tetragonal RbGdTe4 (P4/nbm)
functional: r2SCAN+rVV10
average spin moment per Gd atom including induced moments: 7 μB